First-principles data

With LDA, we obtain for chalcopyrite copper gallium diselenide (+1.6% uniaxial strain along [100]) a min. optical phonon freq. at Γ (imag. as negative) of 67.55 cm⁻¹.
With MACE-MPA-0+D3(BJ) (machine-learned potential), we obtain for Ca3GeO in Imma (+0.75% biaxial strain in the (001) plane) a min. optical phonon freq. at Γ (imag. as negative) of -40.87 cm⁻¹.
With PBEsol, we obtain for SrLaNO in R3m a min. optical phonon freq. at Γ (imag. as negative) of 88.34 cm⁻¹, an ε_∞ (isotropic average) of 6.146, a lattice thermal conductivity (κ_xx + κ_yy + κ_zz)/3 at 300 K of 5.163 W m-1 K-1, a κ_L perpendicular to c at 300 K of 5.716 W m-1 K-1, a lattice thermal conductivity in the c direction at 300 K of 4.058 W m-1 K-1 and a mean phonon thermal conductivity κ_ph at 300 K, excluding phonon-isotope scattering of 5.169 W m-1 K-1.
Calculations on LaNiBi in P63/mmc (on the lattice of LaNiSb) with PET-OMat-S (machine-learned potential) yield a min. optical phonon freq. at Γ (imag. as negative) of -44.51 cm⁻¹.